Sn$_2$SiGeO$_8$ in Immm, No. 71 was studied in MACE-MPA-0 (machine-learned potential), where its formation energy from the elements equals -2.0 eV/atom.
CdNiSb4 in No. 14 was studied in SevenNet-l3i5 (machine-learned potential), where its formation energy from the elements equals -0.1 eV/atom.
Within DFT-PBE, WReS2TeSe in Pm (remark: doubtful: it includes the strain energy of another functional's geometry) is found to have a formation energy from the elements of -0.3 eV/atom.
A sheet of In2TeSe in R3m (1 layer) was studied in rev-vdW-DF2, where its formation energy from the elements equals -0.3 eV/atom.